Simulation summary

Task: estimate the DFT (LDA) result for InGaS<sub>2</sub>Se (space group Cmc2<sub>1</sub>).
Answer: electron effective mass m* 0.16 m_e

Task: estimate the mTASK result for a sheet of CrPS3Te (space group C2/m) (2 layers).
Answer: electron effective mass m* 1.22 m_e